PBEsol gives a neutral Sc-on-In antisite defect (ScIn) in YSc2In2N5 (C2/m) (cell size N_atoms = 30) a mean radial shift ⟨Δr⟩ of the defect's first neighbours (negative if inward) of -0.061 Å and a maximum atomic displacement in the host lattice of 0.092 Å. PBEsol gives a neutral Si-site vacancy (VSi) (site 3 of 4) in TiSiC2 (P3m1) (cell size N_atoms = 48) a mean radial shift ⟨Δr⟩ of the defect's first neighbours (negative if inward) of 0.425 Å and a maximum atomic displacement in the host lattice of 0.536 Å. PBE+D3(BJ) predicts that a neutral S-on-Se antisite defect (SSe) in TiSnS3Se (P3m1) (cell size N_atoms = 24) has a mean radial shift ⟨Δr⟩ of the defect's first neighbours (negative if inward) of -0.037 Å and a maximum atomic displacement in the host lattice of 0.037 Å. PBEsol gives a neutral Al-on-Co antisite in CoAl5 (P2/m) (36-atom cell) a mean radial shift ⟨Δr⟩ of the defect's first neighbours (negative if inward) of 0.068 Å and a maximum atomic displacement in the host lattice of 0.134 Å. PBE+D3(BJ) predicts that a neutral S-site vacancy (VS) in 2H-molybdenum disulphide (+0.75% biaxial strain in the (0001) plane, 24-atom supercell) has a mean radial shift ⟨Δr⟩ of the defect's first neighbours (negative if inward) of -0.024 Å and a maximum atomic displacement in the host lattice of 0.038 Å. PBE predicts that a neutral N-site vacancy (VN) in Hf2TiCN2 (I4/mmm) (cell size N_atoms = 30) has a mean radial shift ⟨Δr⟩ of the defect's first neighbours (negative if inward) of 0.054 Å and a maximum atomic displacement in the host lattice of 0.080 Å. PBE gives a neutral Ti-site vacancy (VTi) (6-fold site) in ordered Ba0.5Sr0.5TiO3 (P4mm) (cell size N_atoms = 40) a mean radial shift ⟨Δr⟩ of the defect's first neighbours (negative if inward) of 0.187 Å and a maximum atomic displacement in the host lattice of 0.480 Å. r2SCAN gives a neutral Ge-site vacancy (VGe) (site 2 of 3) in Si4CGe3 (R3m) (cell size N_atoms = 32) a mean radial shift ⟨Δr⟩ of the defect's first neighbours (negative if inward) of -0.130 Å and a maximum atomic displacement in the host lattice of 0.322 Å. PBEsol gives a neutral Y-site vacancy (VY) in ScYO3 (C2/m) (cell size N_atoms = 30) a mean radial shift ⟨Δr⟩ of the defect's first neighbours (negative if inward) of 0.159 Å and a maximum atomic displacement in the host lattice of 0.518 Å. LDA predicts that a neutral Zn-site vacancy (VZn) (site 2 of 2) in MgZn2S3 (P3m1) (biaxially strained by +1% in the (0001) plane ({111} in cubic notation), cell of 24 atoms) has a mean radial shift ⟨Δr⟩ of the defect's first neighbours (negative if inward) of -0.032 Å and a maximum atomic displacement in the host lattice of 0.111 Å. PBE predicts that a neutral O-site vacancy (VO) (site 3 of 4) in ordered ZrGe0.5Si0.5O4 (Cmm2) (cell size N_atoms = 24) has a mean radial shift ⟨Δr⟩ of the defect's first neighbours (negative if inward) of -0.085 Å and a maximum atomic displacement in the host lattice of 0.746 Å. PBE predicts that the neutral vacancy (VGe) in Ge (germanium) (cell size N_atoms = 32) has a mean radial shift ⟨Δr⟩ of the defect's first neighbours (negative if inward) of -0.208 Å and a maximum atomic displacement in the host lattice of 0.208 Å. PBE predicts that a neutral Fe-site vacancy (VFe) in Pt3Fe (P4/mmm) (cell size N_atoms = 32) has a mean radial shift ⟨Δr⟩ of the defect's first neighbours (negative if inward) of -0.014 Å and a maximum atomic displacement in the host lattice of 0.023 Å. PBE+D3(BJ) gives a neutral Ge-on-Sn antisite defect (GeSn) in ordered Sn0.5Ge0.5Se2 (P-3m1) (cell size N_atoms = 36) a mean radial shift ⟨Δr⟩ of the defect's first neighbours (negative if inward) of -0.111 Å and a maximum atomic displacement in the host lattice of 0.123 Å. rev-vdW-DF2 gives a neutral Ge vacancy (site 1 of 3) in SnGe3Se4 (Pm) (32-atom cell) a mean radial shift ⟨Δr⟩ of the defect's first neighbours (negative if inward) of 0.000 Å and a maximum atomic displacement in the host lattice of 0.254 Å. PBEsol gives a neutral Mg-site vacancy (VMg) in MgGeN2 (magnesium germanium nitride) (P3m1) (cell size N_atoms = 36) a mean radial shift ⟨Δr⟩ of the defect's first neighbours (negative if inward) of -0.004 Å and a maximum atomic displacement in the host lattice of 0.066 Å.